When Ru₁₁Mo (space group Pmm2) (+3% uniaxial strain along [100], other dimensions held) is calculated with PBE, the DOS near E_F (about ±0.4 eV) is 0.900 states/eV per atom, the E_strain is 18.77 meV/atom and the uniaxial stress (tension positive) is 14.11 GPa.
We ran PW91 on Ti₃C₂Si MAX phase and found that its DOS near E_F (about ±0.4 eV) is 0.308 states/eV per atom.
When W₂Re₂S₇Se (space group P3m1) is calculated with PBE+D3(BJ), the DOS near E_F (about ±0.4 eV) is 0.387 states/eV per atom.
When Ge₂V₂Te₅ (space group P-3m1) (P-3m1 order with 0% unlike pairs) is calculated with vdW-DF-C09 (remark: doubtful), the DOS near E_F (about ±0.4 eV) is 0.785 states/eV per atom and the spin polarization near the Fermi level is 65.38 %.
When Ba₂FeSnO₆ (space group Cmmm) is calculated with PBE, the DOS near E_F (about ±0.4 eV) is 0.103 states/eV per atom, the maximum atom-resolved spin moment is 3.373 Bohr magnetons and the ΔE (vs. P4/mmm phase) is -2.62 meV/atom.
We ran PBEsol on IrRu (space group R-3m) and found that its DOS near E_F (about ±0.4 eV) is 0.908 states/eV per atom.
We ran vdW-DF2 on SnIn (space group Imma) (remark: doubtful: it relaxed to a cell whose proportions differ from the given one's by over 8%) and found that its DOS near E_F (about ±0.4 eV) is 0.592 states/eV per atom and its energy difference ΔE with respect to the C2/m ordered configuration is 4.731 meV/atom.
When RuTiV₂O₈ (space group Imm2) (on the lattice of HfTiV2O8) is calculated with LDA, the DOS near E_F (about ±0.4 eV) is 0.349 states/eV per atom.